DFT results

HSE06 hybrid DFT run on diamond cubic silicon, aluminum-vacancy complex (Al_{Si}–V_{Si}), minimum-energy configuration at every charge state (remark: the spin is unsure; it may have changed its form) finished: change in defect formation energy at +2% biaxial strain in the (001) plane, most favorable orientation, charge state -1, Fermi level at the VBM = 8 meV